compound; case; theory; remark; result
the sublimation 1/2 Hf2(acac)2(OiPr)6(s) → HfC14H28O5(g); molecular crystal, space group P-1, 1 formula unit per primitive cell, hypothetical packing copied from the Zr analogue; r²SCAN-D4//rev-vdW-DF2; the same calculation in rev-vdW-DF2 missed its lab check on differences between like compounds; "static sublimation energy (no vibrations) 169.8 kJ/mol; sublimation enthalpy at 298 K 165.9 kJ/mol"
sublimation Ti2(hmds)2(C3H9NSi)2(NMe2)2(s) → Ti2(hmds)2(C3H9NSi)2(NMe2)2(g) (C3H9NSi has SMILES C[Si](C)(C)[N-2]); crystal of discrete molecules packed in C2/c, 2 f.u. in the primitive cell; rev-vdW-DF2; "this method missed its lab check on differences between like compounds; this functional's sublimation energies depend on the pseudopotentials"; "static sublimation energy (no vibrations) 176.6 kJ/mol; sublimation enthalpy at 298 K (estimated as the static energy minus 2RT) 171.6 kJ/mol; energy to separate the crystal into unrelaxed molecules 181.6 kJ/mol; energy change of a free molecule on relaxing from its shape in the crystal -5.0 kJ/mol"
solid La(C5HMe4)3 (C5HMe4 has SMILES Cc1c(C)c(C)[cH-]c1C); molecular crystal, SG R3̄, 2 f.u./primitive cell, hypothetical packing modeled on the Ce analog; PBE0-D4//rev-vdW-DF2; the same calculation in rev-vdW-DF2 missed its lab check on differences between like compounds; "static sublimation energy (no vibrations) 126.2 kJ/mol; sublimation enthalpy at 298 K 122.3 kJ/mol; D4 dispersion part of the static sublimation energy 145.1 kJ/mol"
solid C16H48SeSi8 (SMILES C[Si](C)(C)[Si]1([Si](C)(C)C)[Se][Si]([Si](C)(C)C)([Si](C)(C)C)[Si](C)(C)[Si]1(C)C); crystal of discrete molecules packed in P2/c, 2 f.u. in the primitive cell; r²SCAN+rVV10//rev-vdW-DF2; the same calculation in rev-vdW-DF2 missed its lab check on differences between like compounds; "static sublimation energy (no vibrations) 138.9 kJ/mol; sublimation enthalpy at 298 K (estimated as the static energy minus 2RT) 134.0 kJ/mol"
reaction (1/2) Pt₂(CO)₂Cl₄(cr) → PtCCl₂O(g); crystal of discrete molecules packed in P42/m, 2 f.u. in the primitive cell; PBE0-D4//rev-vdW-DF2; the same calculation in rev-vdW-DF2 missed its lab check on differences between like compounds; "static sublimation energy (no vibrations) 173.1 kJ/mol; sublimation enthalpy at 298 K 167.6 kJ/mol"
solid Gd(thd)3(bipy); molecular crystal, SG P1̄, 2 f.u./primitive cell, hypothetical packing modeled on the Dy analog; rev-vdW-DF2; "this method missed its lab check on differences between like compounds; this functional's sublimation energies depend on the pseudopotentials"; "static sublimation energy (no vibrations) 208.6 kJ/mol; sublimation enthalpy at 298 K 204.3 kJ/mol; energy to separate the crystal into unrelaxed molecules 226.7 kJ/mol; energy change of a free molecule on relaxing from its shape in the crystal -18.1 kJ/mol"
solid C8H20O2Si (SMILES CC(C)(C)[Si](O)(O)C(C)(C)C); molecular crystal, space group C2/c, 8 formula units per primitive cell; rev-vdW-DF2; "this method missed its lab check on differences between like compounds; this functional's sublimation energies depend on the pseudopotentials"; "static sublimation energy (no vibrations) 115.2 kJ/mol; sublimation enthalpy at 298 K (estimated as the static energy minus 2RT) 110.2 kJ/mol; energy to separate the crystal into unrelaxed molecules 131.3 kJ/mol; energy change of a free molecule on relaxing from its shape in the crystal -16.1 kJ/mol"
solid Fe(C16H28P)2 (C16H28P has SMILES CCCc1[p-]c(CCC)c(CCC)c1CCC); molecular crystal, P21/c, Z = 4 (primitive cell), ordered model of the disordered structure; PBE0-D4//rev-vdW-DF2; the same calculation in rev-vdW-DF2 missed its lab check on differences between like compounds; "static sublimation energy (no vibrations) 146.5 kJ/mol; sublimation enthalpy at 298 K (estimated as the static energy minus 2RT) 141.5 kJ/mol; D4 dispersion part of the static sublimation energy 185.4 kJ/mol"
the sublimation 2 CdI2(s) → Cd2I4(g); layered structure, space group P3m1, 10 formula units per primitive cell; r²SCAN-D4//rev-vdW-DF2; the same calculation in rev-vdW-DF2 missed its lab check on differences between like compounds; "static sublimation energy (no vibrations) 196.6 kJ/mol; sublimation enthalpy at 298 K (estimated as the static energy minus 2RT) 191.6 kJ/mol"
sublimation Hf2(thd)2(OiPr)6(s) → Hf2(thd)2(OiPr)6(g); P1̄ molecular solid, Z(prim) = 1, ordered approximant of a disordered structure; PBE0-D4//rev-vdW-DF2; the same calculation in rev-vdW-DF2 missed its lab check on differences between like compounds; "static sublimation energy (no vibrations) 155.4 kJ/mol; sublimation enthalpy at 298 K 153.7 kJ/mol; D4 dispersion part of the static sublimation energy 190.5 kJ/mol"
solid Ru(GeCl3)2(CO)4; molecular crystal, space group P21/c, 2 formula units per primitive cell; r²SCAN-D4//rev-vdW-DF2; the same calculation in rev-vdW-DF2 missed its lab check on differences between like compounds; "static sublimation energy (no vibrations) 108.8 kJ/mol; sublimation enthalpy at 298 K 103.0 kJ/mol; D4 dispersion part of the static sublimation energy 65.9 kJ/mol"
solid Fe(C13H21)(P5) (C13H21 has SMILES CC(C)(C)c1cc[c-](C(C)(C)C)c1); molecular crystal, space group Pca21, 4 formula units per primitive cell, an ordered model of a disordered crystal; r²SCAN-D4//rev-vdW-DF2; the same calculation in rev-vdW-DF2 missed its lab check on differences between like compounds; "static sublimation energy (no vibrations) 108.1 kJ/mol; sublimation enthalpy at 298 K (estimated as the static energy minus 2RT) 103.2 kJ/mol; D4 dispersion part of the static sublimation energy 79.0 kJ/mol"
solid W(C10H18F4P2)(CO)5 (C10H18F4P2 has SMILES CC(C)(C)P1C(F)(F)P(C(C)(C)C)C1(F)F); crystal of discrete molecules packed in P21/c, 8 f.u. in the primitive cell; rev-vdW-DF2; "this method missed its lab check on differences between like compounds; this functional's sublimation energies depend on the pseudopotentials"; "static sublimation energy (no vibrations) 119.0 kJ/mol; sublimation enthalpy at 298 K (estimated as the static energy minus 2RT) 114.0 kJ/mol; energy to separate the crystal into unrelaxed molecules 122.0 kJ/mol; energy change of a free molecule on relaxing from its shape in the crystal -3.1 kJ/mol"
solid Al2Mg(acac)4(OiPr)4; molecular crystal, space group Ccce, 2 formula units per primitive cell; rev-vdW-DF2; "this method missed its lab check on differences between like compounds; this functional's sublimation energies depend on the pseudopotentials"; "static sublimation energy (no vibrations) 191.1 kJ/mol; sublimation enthalpy at 298 K 188.7 kJ/mol; energy to separate the crystal into unrelaxed molecules 200.2 kJ/mol; energy change of a free molecule on relaxing from its shape in the crystal -9.1 kJ/mol"
solid Ti(C9H27Si4)(NMe2)3 (C9H27Si4 has SMILES C[Si](C)(C)[Si-]([Si](C)(C)C)[Si](C)(C)C); molecular crystal, SG R3c, 2 f.u./primitive cell, hypothetical packing modeled on the Hf analog; r²SCAN-D4//rev-vdW-DF2; the same calculation in rev-vdW-DF2 missed its lab check on differences between like compounds; "static sublimation energy (no vibrations) 120.5 kJ/mol; sublimation enthalpy at 298 K 117.1 kJ/mol; D4 dispersion part of the static sublimation energy 83.9 kJ/mol"
solid Ru(C8H10)(acac)2 (C8H10 has SMILES C1=CC2C=CC1CC2); molecular P21 phase with a 8-formula-unit primitive cell; rev-vdW-DF2; "this method missed its lab check on differences between like compounds; this functional's sublimation energies depend on the pseudopotentials"; "static sublimation energy (no vibrations) 128.5 kJ/mol; sublimation enthalpy at 298 K (estimated as the static energy minus 2RT) 123.6 kJ/mol; energy to separate the crystal into unrelaxed molecules 135.4 kJ/mol; energy change of a free molecule on relaxing from its shape in the crystal -6.9 kJ/mol"